First-principles data

crystal & symmetry & case & theory & remark & initial-state Se 3d binding-energy shift from the perfect crystal (one atom 2.1 Å from the defect's centre) [eV] & initial-state Se 3d binding-energy shift from the perfect crystal (mean over 3 atoms 2.5 Å from the defect's centre) [eV] & initial-state Zn 2p binding-energy shift from the perfect crystal (mean over 3 atoms 3.6 Å from the defect's centre) [eV] & initial-state Zn 2p binding-energy shift from the perfect crystal (mean over 5 atoms 4.0 Å from the defect's centre) [eV] & initial-state Zn 2p binding-energy shift from the perfect crystal (mean over 3 atoms 4.4 Å from the defect's centre) [eV] \\
\hline
zinc-blende ZnSe & F-43m & vacancy of Zn next to interstitial H, charge -1 & r²SCAN & such values missed their lab check, which had only other elements & 0.44 & -1.01 & -0.11 & -0.48 & -0.52 \\